DFT results

BaCu2S2 (Pnma), (001) surface, 20.4 Å film; LDA; ionization energy: 2.81 eV
ZrSnS4, neutral S-on-Sn antisite in a sheet, 36-atom cell; LDA (remark: doubtful); electron affinity: 5.71 eV
CdO (I4/m), (100) surface, 9.0 Å film; MACE-MPA-0 (machine-learned potential); surface energy: 0.42 J m-2 [measured: CdO (Fm-3m): mean surface energy = 0.5 J/m² (rough surface enthalpy from heat of dissolution of powder, heat of solution calorimetry)]
Co₉Ir (P6̄m2), Pd dopant on a Co site (site 1 of 5), 11.1% Pd substitution; HISS (remark: doubtful: the run may have ended in a false, metastable or unconverged electronic or spin state); DOS near E_F (about ±0.4 eV): 0.202 states/eV per atom; spin polarization near the Fermi level: 8.56 %; net spin magnetisation per cell: 18.08 μB; highest spin magnetic moment among all atomic sites: 2.392 μB
CP₂Sc₄ (Pbam), (010) facet, thickness t = 5.2 Å; r²SCAN; DOS near E_F (about ±0.2 eV): 1.058 states/eV per atom
Ga₁₂Gd₄Pd (Im3̄m), Si dopant on a Ga site (9-fold site), substitution level 1/24; r²SCAN (remark: doubtful: it includes the strain energy of another functional's geometry); substitution energy: 0.44 eV
Mg2LaY2 (Cmcm); r²SCAN+SOC; DOS near E_F (about ±0.2 eV): 1.165 states/eV per atom
Hf₂In₂TiZr₃ (Fmmm); r²SCAN; mean Zr–neighbor distance (12 nearest neighbors): 3.112 Å
Al₉NbTi₂ (Immm), neutral Ti-site vacancy, calculated in a cell of 36 atoms; HSE (remark: doubtful: the average over energy may be far from the value at the Fermi level itself, and can even change the other way); DOS near E_F (about ±0.4 eV): 0.272 states/eV per atom
Au₄Ga₂Y₃ (C2/m), (010) facet, thickness t = 4.5 Å; MACE-MPA-0 (machine-learned potential); surface energy: 0.97 J m-2
RbCoF3 (P4/mmm), Cu substituting for Co, 1 in 6; GGA-PBEsol; lattice parameter along the a axis: 4.050 Å; lattice parameter c: 4.155 Å; mean dopant-site bond length (CN = 6): 2.117 Å; relative change in mean atomic volume: 0.412 %
Mn2RuC6N6 (P-31m), neutral H interstitial, 30-atom cell, from the pure elements; GGA-PBEsol; E_form: 0.93 eV
Sn2Si6C5Ge3 (Pm), neutral Ge-on-Sn antisite (next to 2 C), 32-atom cell; GFN1-xTB (tight binding); DOS near E_F (about ±0.4 eV): 0.132 states/eV per atom
PPd₄ (I4₁/a), (110) facet, thickness t = 5.4 Å; r²SCAN; vacuum work function: 4.61 eV
AgAl₅CoRu₃ (Cm), neutral Ru-site vacancy (next to 1 Ag, 7 Al, 2 Co and 4 Ru), relative to the pure elements, supercell of 30 atoms; PET-OMat-S (machine-learned potential); E_form: 1.83 eV
Cl₆KMnSb (P312), neutral Cu in an interstitial position, calculated in a cell of 27 atoms; RS-DDH (remark: doubtful); computed maximum bandgap in the neighbourhood of the Fermi energy: 2.642 eV